Simulation summary

formula; system; functional; remark; result
reaction HfH(Cp)* → Hf(Cp)* + H* on Hf/N-terminated HfN(100); -; harmonic transition-state theory on rev-vdW-DF2; this method missed its lab check on barriers; "log10 k_fwd (s⁻¹) at 200 °C 0.5; log10 k_fwd (s⁻¹) at 300 °C 2.8; log10 k_fwd (s⁻¹) at 400 °C 4.4; log10 of the reverse rate constant in s⁻¹ at 300 °C, per site at unit coverages 9.8"
formation of SiHCl2* and Cl* from SiHCl3* on the Co/Si-terminated CoSi(100) slab with Co preadsorbed at an areal density of 20.5 nm⁻²; supercell area of 1.17 nm²; harmonic transition-state theory on r2SCAN+rVV10//rev-vdW-DF2; "the same calculation in rev-vdW-DF2 missed its lab check on clean surfaces' barriers; the energy of spin polarization is rev-vdW-DF2's; it may split as it lands; the slab's lower magnetic state isn't used; further bonds break past the saddle"; "log10 k_fwd (s⁻¹) at 200 °C 10.9; log10 k_fwd (s⁻¹) at 300 °C 11.1; log10 k_fwd (s⁻¹) at 400 °C 11.4"
the reaction Al(CH3)2Cl* → Al(CH3)2* + Cl* on Al/Ni-terminated NiAl(110) precovered with 3.2 CH2CHCH2 per nm²; 0.94 nm² cell; harmonic transition-state theory on optB88-vdW//rev-vdW-DF2; "the same calculation in rev-vdW-DF2 missed its lab check on clean surfaces' barriers; the saddle has no imaginary mode on a rigid slab; may be too fast, as any rise to the separated fragments isn't counted"; "log10 k_fwd (s⁻¹) at 200 °C 7.1; log10 k_fwd (s⁻¹) at 300 °C 8.1; log10 k_fwd (s⁻¹) at 400 °C 8.8; log10 of the reactive sticking coefficient at 300 °C, neglecting site blocking by the layer -1.3"
elementary step SiH4* → SiH3* + H* on N(CH3)2-covered Mo(110) with 2.7 preadsorbed N(CH3)2 per nm²; supercell area of 1.12 nm²; harmonic transition-state theory on rev-vdW-DF2; "this method missed its lab check on clean surfaces' barriers; an adsorbed state may be short-lived; it may split as it lands"; "log10 k_fwd (s⁻¹) at 200 °C 12.8; log10 k_fwd (s⁻¹) at 300 °C 12.8; log10 k_fwd (s⁻¹) at 400 °C 12.8"